We ran PET-OMat-S (machine-learned potential) on cubic Li₃Ga in #225 and found that its V/N is 16.0 Å³/atom.
We ran SevenNet-l3i5 (machine-learned potential) on rhombohedral CdZn₃O₄ in #160 (biaxial ε_∥ = -0.8%, (112̄0) plane) and found that its V/N is 13.4 Å³/atom.
We ran r2SCAN on monoclinic TlScCl₂F₄ in #12 and found that its lowest Γ-point phonon frequency excluding acoustic modes (imaginary reported as negative) is 72.85 cm-1, its average electronic part of the relative permittivity is 3.038 and its zero-frequency electronic refractive index (directional average) is 1.743.
We ran PBEsol on TaNi in P21/m and found that its average Ta-site bond length (14 nearest neighbors) is 2.842 Å.